4H-SiC/SiO2 heterostructure formed on the polar faces (model no. 3), C dangling bond (backed by three Si, a C adatom on the hollow site) (charge -1; 0.4 Å into the amorphous SiO2 from the interface at the Si face (0001) of 4H-SiC; nearest its centre are C at 0.0 Å, Si at 1.9 Å and Si at 1.9 Å) in a stack; PBEsol on HSE06 geometries (remark: atoms' shifts narrowly missed their lab check; one small model of the interface); defect-induced initial-state C 1s CLS of a single atom at 0.0 Å from the centre of the defect -1.37 eV; defect-induced ΔEB(Si 2p) (initial state, averaged over 3 atoms 1.9 Å from the defect center) -0.87 eV; defect-induced initial-state C 1s CLS of a single atom at 2.6 Å from the centre of the defect -0.62 eV; defect-induced ΔEB(C 1s) (initial state, averaged over 2 atoms 2.7 Å from the defect center) -0.61 eV; defect-induced ΔEB(O 1s) (initial state, averaged over 3 atoms 3.3 Å from the defect center) -0.52 eV; defect-induced initial-state O 1s CLS of a single atom at 3.4 Å from the centre of the defect -0.53 eV